According to DFT-HSE06, the (110) cubic Cs₂TaBr₆ surface (space group Fm3̄m) (slab thickness = 7.5 Å) (remark: doubtful: it includes the strain energy of another functional's geometry) has a surface energy per unit area of 0.1 J m⁻².
At the r2SCAN+rVV10 level, a neutral O interstitial in NaAlPO4F (space group C2/c) (48-atom cell, from the pure elements) shows a defect formation enthalpy ΔHf of 2.5 eV.